Simulation summary

When Ca substituting for V in A15 V3Ge (space group Pm-3n) (1 in 24) is calculated with DFT (r2SCAN), the a-axis lattice constant is 4.783 Å, the mean dopant-site bond length (CN = 14) is 2.900 Å and the ΔV_atom/V_atom is 3.029 %. We ran DFT (r2SCAN) on the point defect Mn_Nb in Cr3Si-type Nb3Si (on 1 of 24 sublattice sites) and found that its a-axis lattice constant is 5.073 Å, its mean dopant-site bond length (CN = 14) is 2.915 Å and its ΔV_atom/V_atom is -1.479 %. When CaSb2Ti (space group R3m) is calculated with DFT (r2SCAN), the a-axis lattice constant is 4.109 Å and the c lattice constant is 21.95 Å. We ran DFT (r2SCAN) on the point defect Co_Ir in IrMnTi4 (space group P4/mmm) (on 1 of 4 sublattice sites) and found that its a-axis lattice constant is 3.044 Å, its c lattice constant is 9.651 Å, its mean dopant-site bond length (CN = 8) is 2.637 Å and its ΔV_atom/V_atom is -0.457 %. When the point defect Ti_Zn in stannite Cu2SiTe4Zn (on 1 of 5 sublattice sites) is calculated with DFT (r2SCAN), the a-axis lattice constant is 6.007 Å, the c lattice constant is 11.88 Å, the mean dopant-site bond length (CN = 4) is 2.771 Å and the ΔV_atom/V_atom is 0.831 %. When Bi2Cs2MgSr (space group P-4m2) is calculated with hybrid DFT (HSE06), the a-axis lattice constant is 5.395 Å, the c lattice constant is 9.167 Å, the theoretical density is 4.952 g/cm³, the mean nearest-neighbor separation is 3.524 Å and the average nearest-neighbor distance around Sr (CN = 4) is 3.243 Å. We ran DFT (r2SCAN) on the point defect S_N (next to 3 V and 3 W) in CrN4V2W (space group P-6m2) (on 1 of 16 sublattice sites) and found that its a-axis lattice constant is 2.797 Å, its c lattice constant is 10.77 Å, its mean dopant-site bond length (CN = 6) is 2.236 Å and its ΔV_atom/V_atom is 3.160 %. When Nb substituting for Ta (next to 5 Ta and 3 W) in Ta4W3 (space group R-3m) (1 in 16) is calculated with DFT (r2SCAN), the a-axis lattice constant is 4.570 Å, the c lattice constant is 19.64 Å, the mean dopant-site bond length (CN = 8) is 2.791 Å and the ΔV_atom/V_atom is -0.006 %. When As substituting for Si in A15 V3Si (space group Pm-3n) (1 in 8) is calculated with DFT (r2SCAN), the a-axis lattice constant is 4.682 Å, the mean dopant-site bond length (CN = 12) is 2.643 Å and the ΔV_atom/V_atom is 0.265 %. We ran DFT (r2SCAN) on Ga4NAs2Sb (space group I-4) and found that its a-axis lattice constant is 5.523 Å and its c lattice constant is 10.83 Å. We ran DFT-PBEsol on Ge2NiPd2V (space group P21/m) and found that its a-axis lattice constant is 6.771 Å, its b is 3.391 Å, its c lattice constant is 7.887 Å, its theoretical density is 9.384 g/cm³, its mean nearest-neighbor separation is 2.462 Å and its cell angle beta (conventional cell) is 113.9 °. We ran DFT (r2SCAN) on Ba2Lu2O5 (space group P4/mmm) and found that its a-axis lattice constant is 4.307 Å and its c lattice constant is 8.328 Å.